Al$_3$SbAs$_2$ [Cmcm] / hybrid DFT (HSE06) / N(E) within ~0.4 eV of E$_F$: 0.229 states/eV per atom
CuRh$_2$O$_4$ [Fd-3m], F$_{\mathrm{O}}$ defect, sublattice concentration 1/16 / DFT-PBEsol (remark: doubtful: the cells may be in different spin or electronic states, so their differences needn't come from the stated change) / N(E) within ~0.4 eV of E$_F$: 0.809 states/eV per atom
WMn$_2$ [Fd-3m], neutral V$_{\mathrm{W}}$ defect, cell size N$_{atoms}$ = 24 / DFT-PBEsol / N(E) within ~0.4 eV of E$_F$: 1.285 states/eV per atom
La$_2$Cu$_4$ZnSi$_3$ [C222], Al$_{\mathrm{Si}}$ defect (4-fold site), sublattice concentration 1/9 / DFT (r2SCAN) / N(E) within ~0.4 eV of E$_F$: 0.414 states/eV per atom